At the hybrid DFT (HSE06) level, a neutral Co-on-Ni antisite (site 1 of 4) in Co3Ni4Al7 [Pm] (28-atom cell, from the pure elements) (remark: doubtful: it includes the strain energy of another functional's geometry) shows a formation energy of -2.1 eV.
At the r2SCAN+rVV10 level, Rh substituting for Co in Co3Si [P63/mmc] (1 in 18) shows a density of states within about 0.4 eV of the Fermi level of 1.042 states/eV per atom.